First-principles data

crystal & space group & theory & bulk modulus B_0 [GPa] \\
\hline
Nb2BS MAX phase & - & DFT (r2SCAN) & 191 \\
AuInTe2 & I-42d & DFT (r2SCAN) & 49 \\
Zr10Sn3Sb3 & P-62m, No. 189 & DFT (r2SCAN) & 108 \\
AgHg2AlTe4 & I-42m, No. 121 & DFT (r2SCAN) & 43 \\